DFT results

[DFT (r2SCAN)] B dopant in an interstitial position at the Σ5 [001](310) symmetric tilt grain boundary in RuAl of CsCl type, most stable interstitial segregation site, A = 0.84 nm² per solute atom (remark: not checked against measurements): E_segr vs interstitial solute in bulk RuAl (<0 = bound) = -1.36 eV